Calculated properties

* La$_{2}$YS$_{3}$ (P$\bar{3}$m1, No. 164): r2SCAN meta-GGA real permittivity ε′ at 633 nm -4.1, imaginary relative permittivity (2nk) at 633 nm 2.3
* Fe5Ni (Cmmm): r2SCAN meta-GGA real permittivity ε′ at 633 nm -4.2, imaginary relative permittivity (2nk) at 633 nm 18